First-principles data

interstitial-type H defect near the boundary of non-crystalline Al₂O₃ on non-crystalline InGa₃Zn₂O₈, 0.6 Å from interface 1 in a-InGa₃Zn₂O₈, bonded to 1 O for q = +1 and to 1 Ga + 1 Zn for q = -1 / HSE06 hybrid DFT (remark: one site in one model; the H stays a proton, with its electrons on the stack's own atoms; not converged with the cell's size; its depth differs with its charge; this method missed its lab check) / defect effective U parameter centered on charge state 0 -2.85 eV
OH-terminated bixbyite In₂O₃(111) with a bridging OH density of 3.4 nm⁻², surface In atom (bonded to 5 O, and to O of the adsorbate; 1.7 Å below the adsorbate-free surface's top heavy atom; one of 2 alike) beside the adsorbed product of the step O-H* + MoO2Cl2 → O-MoO2Cl* + HCl, surface concentration Γ = 0.56 nm⁻² / r2SCAN ΔSCF on r2SCAN+rVV10 geometries (remark: its lab check passed, but had no case like this; the product may have lower forms) / binding energy offset of the indium 3d5/2 photoemission peak from the substrate's own peak 0.33 eV / In 3d5/2 CLS in the initial-state approximation, relative to the substrate peak 0.28 eV / final-state term of ΔEB(In 3d5/2) relative to the substrate peak 0.05 eV
gaseous AlPhCl2, name: dichloro(phenyl)aluminium / ωB97X-D3(BJ) / center–ligand internuclear distance R(Al–C) 1.915 Å / center–ligand internuclear distance R(Al–Cl) 2.085 Å / C–Al–Cl valence angle 121 deg / Cl–Al–Cl interatomic angle 118 deg
rutile GeO2 [P42/mnm], F migration by the interstitial mechanism, path: the lowest for long-range travel along one line, charge +1 / GGA-PBEsol (remark: a rival form or path lies close; not checked against measurements) / pressure derivative of the migration barrier, dE_m/dP -1.7 Å3 / strain derivative of the migration barrier for biaxial strain in the (001) plane (tensile positive) 20 meV/% / lowest (signed) strain coefficient of the migration energy among orientations, under uniaxial tension along [100] -6 meV/% / upper limit over orientations of the slope of hopping barrier versus tensile strain, uniaxial loading along [100] 16 meV/%
hcp cesium, geometry optimized at the r²SCAN level / GGA-PBEsol / Fermi velocity averaged over the Fermi surface 5.65 ×10⁵ m/s
the gas-phase protolysis Ni(CH2CHCH2)Cp + N2H4 → Ni(CH2CHCH2)(NH2NH) + CpH / transition-state theory with Eckart tunneling on PBE0-D3(BJ)//ωB97X-D3(BJ) (remark: the same calculation in ωB97M-V missed its lab check on rates) / base-10 logarithm of the limiting high-pressure rate constant k∞ in cm³ molecule⁻¹ s⁻¹ at 100 °C -27.7 / base-10 logarithm of the limiting high-pressure rate constant k∞ in cm³ molecule⁻¹ s⁻¹ at 200 °C -24.9 / base-10 logarithm of the limiting high-pressure rate constant k∞ in cm³ molecule⁻¹ s⁻¹ at 300 °C -23.0 / base-10 logarithm of the limiting high-pressure rate constant k∞ in cm³ molecule⁻¹ s⁻¹ at 400 °C -21.6
(0001)-oriented wurtzite ZnO with a hydroxyl-terminated surface carrying 5.6 bridged OH groups/nm², reaction MoO2Cl2 → MoO2Cl* + Cl*, in-plane cell area 1.08 nm², pressure of the gas 10 Pa / transition-state theory on rev-vdW-DF2//r2SCAN+rVV10 (remark: this method missed its lab check on sticking probabilities; a higher saddle may lie on the way; a lower path may exist; other bonds change too; the polar slab has an unscreened field) / log10(k_−1/s⁻¹) for the reverse step at 250 °C 10.4
O at an interstitial site in amorphous Ga-Zn oxide (Ga:Zn = 5:1 at. ratio), at a site where it rests at charge 0 as a peroxide ion, with O bonded to Ga at 1.94 Å, Ga at 2.27 Å, and O bonded to Ga at 1.92 Å, Zn at 2.25 Å, Ga at 2.32 Å / HISS (remark: a learned potential made the glass; not checked against measurements, and a related check on crystals missed; one site in one model) / (-2/0) charge transition level below the CBM 2.36 eV / (-2/0) charge transition level above the VBM 1.96 eV
[Bi(C₃H₄N₂)(OH)(H₂O)₅]2+ (solvent: water), pentagonal bipyramidal, singlet, ligand bound by 1 ring N, protonated at ring N; ligand, in any protonation state: imidazole / B3LYP-D4/C-PCM with 12 explicit outer waters / Bi–N(ligand ring) bond length (mean) 2.397 Å / mean Bi–OH bond distance 2.182 Å / d_avg(Bi–OH₂) 2.627 Å / H-bond count with outer waters (solute as donor) 11 / nHB accepted from outer-shell waters 6
an isolated pair of neutral Ba and W atoms, lowest electronic state found, relative to the separate atoms / scalar-relativistic LDA (remark: not checked against measurements; lacks spin-orbit coupling, which matters here) / interaction energy at a separation of 2 Å 0.698 eV / interaction energy at a separation of 2.2 Å -1.126 eV / interaction energy at a separation of 2.4 Å -1.917 eV / interaction energy at a separation of 2.6 Å -2.135 eV
3C-SiC [F-43m], B on C's site next to a vacancy of C, in its lowest form at each charge / r2SCAN meta-GGA (remark: not checked against measurements) / trace of the relaxation volume tensor for q = +1, EF at the VBM 4.4 Å3 / V_rel (q = +1, EF = CBM) 3.9 Å3 / lower bound over defect orientations of the formation energy change per unit tensile biaxial strain in the (001) plane, charge +1, Fermi level at VBM -100 meV/% / largest (most positive) strain derivative of the formation energy among defect orientations, (001) biaxial tension, charge state +1, Fermi level at the valence band maximum -51 meV/% / dE_f/dε for uniaxial stress ∥ [110] (ε > 0 in tension, q = +1, EF = E_VBM, min. over orientations) -60 meV/% / formation energy change per unit tensile strain under [110] uniaxial stress, highest value over orientations, q = +1, EF at the valence band maximum -15 meV/%
gaseous InCl2(StBu), name: (tert-butanethiolato)dichloroindium / ωB97M-V//ωB97X-D3(BJ) / energy change of the cation on relaxation from the neutral geometry -0.46 eV / ΔE_relax (anion, neutral geometry → anion geometry) -1.38 eV
Si (001) (2×1 phase, H-capped elsewhere), band of the scissor of SiH2 bonded to Cl and Si (one mode per cell) at the reacting site after the step SiH2Cl2(g) → SiH2Cl* + Cl* (at the two atoms of one dimer (bare Si and bare Si)), 2.4 nm² surface cell / GGA-PBEsol (remark: the product may have lower forms) / harmonic vibrational wavenumber ν̃ 876 cm-1
lead [Fm3̄m, cubic] / GGA-PBEsol (remark: the lattice has imaginary phonons at 295 K in one or more functionals) / cell length a 4.9341 Å; vs measured: a = 4.95 Å (cF4, 298 K)
additional N atom in a-Ta₄N₅, mean of the supercells, without zero-point correction / RPBE on rescaled r2SCAN geometries (remark: not checked against measurements; an unconverged hop may be higher; exchange with the host's own atoms wasn't searched, and may be easier; for H in metallic glasses such barriers are mostly above the measured ones; a learned potential made the glass) / per-atom activation energy of the permeation coefficient with N₂ gas as the reference state 2.24 eV
substitutional F at the O site in amorphous InGaZnO₄, oxygen site, original nearest neighbors: Ga 1.83 Å, Zn 1.93 Å, Zn 1.96 Å / DD-PBE0 (remark: a learned potential made the glass; not checked against measurements; one site in one model; the ion has left its site, so it's more like an interstitial near a neutral vacancy) / (-1/+1) charge transition level below the CBM -0.37 eV
monoclinic (P21/c) ZrO2 with Sc on 6.25% of the cation sites and compensating vacancies on 1.56% of the O sites, clamped to the polar phase's (111) plane at -1% biaxial strain, in its own lowest orientation, one quasi-random Zr30Sc2O63 cell / GGA-PBEsol (remark: not checked against measurements; the monoclinic phase is strongly distorted) / mean static dielectric constant at fixed strain 24.8 / static permittivity normal to the film at fixed strain, with its long axis at about 55° to the film's normal, its twofold axis at about 55° to the film's normal and the normal within its acute angle 22.9 / average high-frequency dielectric constant ε∞ 5.25 / smallest principal static relative permittivity, strain-clamped 18.2 / intermediate principal value of the clamped static dielectric tensor 24.0 / highest principal static relative permittivity at constant strain 32.2
cobalt [P6₃/mmc, hexagonal], open [11̄00] step on the (0001) surface, stepped (1 1 2̄ 10) face without reconstruction, monolayer steps, 6.1 Å terrace width, two alternating step edges averaged / GGA-PBEsol / reduction in step energy per period due to relaxation 81 meV / excess broken bonds over the flat terrace per repeat unit of the step edge (bond length ≤ 2.92 Å) 4 / step-edge repeat length 4.25 Å / ledge height 1.98 Å
orthorhombic CuS [Cmcm], r2SCAN structure, axes a < b < c / r2SCAN meta-GGA / product of bulk resistivity and electron mean free path for current along a, with constant mean free path 15.4 ×10⁻¹⁶ Ω m² / ρλ along the b axis at constant λ 15.6 ×10⁻¹⁶ Ω m² / ρ₀λ product along c (constant mean free path approximation) 126 ×10⁻¹⁶ Ω m² / resistivity-mean free path product ρλ in the constant-λ approximation (from the orientationally averaged conductivity) 22.0 ×10⁻¹⁶ Ω m²
hydrogenated amorphous silicon carbonitride (SiCN:H) with 39% H (modelled as Si36N22C28H54), reaction Si-H + H2 → Si-H + H2 of one molecule with one Si-H bond, at one 1.5 Å bond picked as typical, with the attacked Si bonded to 1 H, 1 N and 2 C, and the leaving H to 1 Si, at the transition state / r2SCAN+rVV10 (remark: the glass is a bond-switching model; other bonds change too) / net charge on the attacked Si by Bader partitioning 2.87 e / QTAIM charge of the leaving H atom -0.39 e / Bader charge of the molecule's attacking hydrogen -0.46 e / Bader charge on the transferred H atom 0.07 e
H-terminated Si(001)-(2×1), neutral N atom on Si's site, cell area 2.36 nm² / r2SCAN+rVV10 (remark: includes a rearrangement of the surface; its k-points omit Γ, so the gap may be too wide) / highest occupied level of the slab (with N in the ninth atomic layer, relative to vacuum) -4.82 eV / lowest unoccupied level of the slab (with N in the ninth atomic layer, relative to vacuum) -3.98 eV
adlayer of PF₃ on the Si termination of CoSi₂(111), supercell area of 1.12 nm² / rev-vdW-DF2 (remark: at best metastable in rev-vdW-DF2) / work function at a coverage of 5.4 per nm² 5.17 eV / mean Bader charge per adsorbate at 5.4 per nm² -0.07 e
hydroxylated (101) surface of α-cristobalite SiO₂, 4.9 OH nm⁻², all single silanols, reaction O-AlMe(OiPr)* → O-AlMe(OH)* + MeCH=CH2 (alkene elimination; following O-H* + AlMe2(OiPr) → O-AlMe(OiPr)* + CH4; the grafted Al is bonded to one O and one OH of the surface), 1.63 nm² supercell / RPBE//r2SCAN+rVV10 (remark: not checked against measurements) / barrier height 1.95 eV / reverse reaction barrier relative to the adsorbed product state 1.23 eV
ferroelectric orthorhombic hafnium oxide, diffusion of interstitial K, path: the lowest for long-range travel along one line, charge +1 / HSE06 hybrid DFT (remark: not checked against measurements) / E_mig 1.65 eV